Simulation summary

Crystal, System, Method, Remark, Result
amorphous phase of InGaZnO4 (270 K/ps quench), "Zn atom (bonded to 5 O; to 4 O without the defect; 2.57 Å from the defect) at interstitial H (charge +1; as a hydroxyl; nearest metals Ga at 2.3 Å, Zn at 2.5 Å, Zn at 2.6 Å, Ga at 2.6 Å and Zn at 2.8 Å)", r2SCAN, "not checked against measurements; a learned potential made the glass; includes a lasting rearrangement of the glass; without the cell's charged background, about 0.2 eV higher per unit of positive charge; with the core hole its sign may differ", initial-state ΔBE(Zn 1s) vs. the Zn mean in the defect-free film 0.21 eV; initial-state ΔBE(Zn 1s) vs. the same atom without the defect 0.37 eV
"methylated a-SiO2 slab modeling SiOCH, bearing 2.8 Si-CH3 groups and 1.4 OH groups per nm²", "methoxo(methyl)bis(methylcyclopentadienyl)hafnium adsorbed, 1.45 nm² periodic slab model", transition-state theory on rev-vdW-DF2//r²SCAN+rVV10, not checked against measurements; one patch of a glass that a learned potential made; the slab may have a lower form, "activation energy for molecular desorption from the Arrhenius equation at 250 °C 0.89 eV; log10[k_des,mol (s⁻¹)] at 150 °C 9.8; log10[k_des,mol (s⁻¹)] at 250 °C 11.8"